tetragonal SrSnF₄ (P4/nmm, tetragonal) was studied in r²SCAN+rVV10 (remark: has imaginary modes; without LO-TO splitting), where its top optical phonon equals 477 cm⁻¹.